DFT results

[r2SCAN+U+rVV10] Ni3SrBa2O9 in R-3c: ΔEf = -1.81 eV atom⁻¹
[G0W0 from HSE06 with spin-orbit coupling] Co3Ge7 in Im-3m, start: HSE06: classification margin from one-shot GW = 0.09 eV, signed inversion gap at the G0W0 level (negative when bands are inverted) = 0.09 eV
[Boltzmann equation in r2SCAN] beta-AlGaO3, temperature: 300, grain: 20: r2SCAN BTE lattice thermal conductivity at 300 K, averaged over x, y and z = 26.53 W/(m K), smallest principal value of the lattice thermal conductivity tensor at 300 K from the Boltzmann transport equation with r²SCAN = 19.73 W/(m K), max/min LTC anisotropy at 300 K (DFT-r2SCAN + BTE) = 1.84, mean relative phonon linewidth at 300 K (BTE, r2SCAN) = 0.92 %, wave-like tunneling fraction of the lattice thermal conductivity at 300 K from the Boltzmann transport equation with r2SCAN = 1.09 %, average lattice thermal conductivity at 300 K for a grain size of 20 nm (r2SCAN) = 8.1 W/(m K)
[r2SCAN+U] MnNi2O4 in Cmmm: modulus of elasticity in shear = 85 GPa, Young modulus = 215 GPa